compound  symmetry  system  functional  remark  quadrupole interaction constant eQV_zz/h for zirconium-91 [MHz]
monoclinic ZrO2  No. 14  Ga-Ti pair (Ga_Zr–Ti_Zr), charge 0, spin 1/2, about C1 symmetry, nucleus: Zr with 7 O at 2.05 to 2.23 Å, 2.15 Å from the atom with the most spin  DD-PBE0 on HSE06 geometries  not checked against measurements; a lower, rearranged state exists  -31.6